Calculated properties

## Ni-site Mo in the Σ5 (310)/[001] symmetric tilt GB of NiAl with the CsCl structure, 1.29 solute atoms/nm²
RPBE results
remark: not checked against measurements
ΔE_seg, most stable site, referenced to the like site in bulk NiAl (negative for binding): -1.02 eV